Computed values

Formula & System & Method & Remark & Average Si nearest-neighbor distance [Å] & Distance of Si from the ideal lattice position [Å] & Average distance from the original host atom to its nearest neighbors before substitution [Å] \\
\hline
GaP (F-43m) at 6.25% Si occupancy of the P site (1.5×10²¹ Si atoms per cm³) & ordered array of charge-neutral dopants, undoped r2SCAN cell parameters, dopant point group -43m & r²SCAN & not checked against measurements & 2.365 & 0.00 & 2.361 \\
GaSb (F-43m) with Si on 3.12% of the Sb sites (5.5×10²⁰ cm⁻³) & periodic array of neutral dopants, at the undoped r2SCAN+rVV10 lattice, site symmetry -43m & r²SCAN & not checked against measurements & 2.424 & 0.00 & 2.643 \\